SrCuGe₃ (space group I4mm)
functional: anisotropic Eliashberg theory in PBEsol
superconducting temperature by anisotropic Eliashberg theory: 0.2 K

ScPdP (space group F4̄3m)
functional: r2SCAN+rVV10
formation energy: -1.13 eV/atom